{"compound": "Sn2Sc4CN", "space_group": "P-3m1", "method": "DFT (r2SCAN)", "L*": 78, "color coordinate a*": 1, "CIELAB b* (+ yellow, − blue)": 6, "CIELAB chroma C*": 6}
{"compound": "RuBaK2O4", "space_group": "I-4m2", "method": "DFT (r2SCAN)", "magnetization M [μB/atom]": 0.25}